Task: estimate the RPBE result for Zn diffusing along the (10-12)[1-210] STGB of hcp Ru (remark: the same calculation in r2SCAN missed its lab check).
Answer: substitutional zinc energy relative to the most stable zinc state there 0.00 eV, energy of the Zn–vacancy complex on Ru sites above the most stable Zn configuration there 1.27 eV and energy penalty for Zn as an interstitial or interstitialcy relative to its most stable state there 3.50 eV